Simulation summary

Crystal & Symmetry & Method & Remark & Energy relative to the composition-weighted average of BaS and BaO in their Fm-3m forms [meV atom⁻¹] \\
\hline
cubic Ba4S3O & Pm-3m & DFT (PBEsol) & doubtful: the cell and its end members may not have kept one structure & 139.0 \\